{"compound": "potassium hexafluororuthenate(V)", "space_group": "R-3m, #166", "method": "r2SCAN shifted to the HSE06 gap", "energy at which direct absorption first reaches 1 per micrometre [eV]": 3.90, "calculated absorption threshold measured from the band-gap energy [eV]": 0.00, "energy at which direct absorption first reaches 10 per micrometre [eV]": 3.93, "coefficient of direct absorption for 589 nm light [per μm]": 0.00, "ideal solar cell efficiency for a 0.5 μm thick absorber with direct absorption only [%]": 0.1}
{"compound": "C4H6O3S2", "space_group": "P2_1/c, #14", "method": "r2SCAN+rVV10 shifted to the HSE06 gap", "energy at which direct absorption first reaches 1 per micrometre [eV]": 4.18, "calculated absorption threshold measured from the band-gap energy [eV]": 0.00, "energy at which direct absorption first reaches 10 per micrometre [eV]": 4.32, "coefficient of direct absorption for 589 nm light [per μm]": 0.00, "ideal solar cell efficiency for a 0.5 μm thick absorber with direct absorption only [%]": 0.0}